PBEsol predicts that Pd3Cu5 in Cmmm (+2.4% uniaxial strain along [001]) has a calculated band gap of 0.00 eV.

HSE06 gives LaNi3Cu2 in Cmmm a calculated band gap of 0.00 eV. In the lab, LaNi3Cu2 (Haucke compound, P6/mmm) shows a band gap of 0 eV (a metal, no gap).